1. amorphous InGaZnO4, O atom (bonded to 1 In, 1 Ga and 1 Zn; to 1 In, 1 Ga and 2 Zn without the defect; 3.54 Å from the defect) at interstitial H (charge -1; as a hydroxyl; nearest metals Ga at 2.3 Å, Ga at 2.4 Å, Ga at 2.7 Å, Zn at 2.7 Å and Zn at 2.7 Å): r²SCAN (remark: such values missed their lab check; a learned potential made the glass; the structure isn't a minimum in HSE06; it may ionize in a larger cell; metals trap two of the electrons, and in HSE06 such forms are almost never as stable as charge +1; includes a lasting rearrangement of the glass; the sign means little, as η is near 1) electric quadrupole coupling constant C_Q of the O-17 nucleus 4.51 MHz, EFG tensor asymmetry 0.92